Simulation summary

Crystal	Symmetry	Functional	Number of electrons in occupied 4d states per Ag atom	Silver 4d band centre (filled states only, valence band top at zero) [eV]	Number of electrons in occupied 3d states per Co atom	Cobalt 3d band centre (filled states only, valence band top at zero) [eV]	Number of electrons in occupied 3p states per Al atom	Aluminum 3p band centre (filled states only, valence band top at zero) [eV]
Ag2CoAlF7	P-1	r2SCAN+U	10	-1.06	7.1	-2.19	0.5	-5.68